[LAK on r²SCAN geometries] cubic SrTiO3 (Pm-3m) with Ce on 6.25% of the Sr sites (1.0×10²¹ cm⁻³), periodic array of neutral dopants, at the undoped r2SCAN lattice, no spin-orbit coupling (remark: not checked against measurements; forms that distort the whole host were lower): mean energy of the lowest majority-spin Ce f level in the conduction band (above the valence band edge) = 3.14 eV, bottom of the lowest majority-spin Ce f level in the conduction band (above the valence band edge) = 3.12 eV, top of the lowest majority-spin Ce f level in the conduction band (above the valence band edge) = 3.18 eV, filling of the lowest majority-spin Ce f level in the conduction band = 0.0 %, share on Ce of the lowest majority-spin Ce f level in the conduction band = 92 %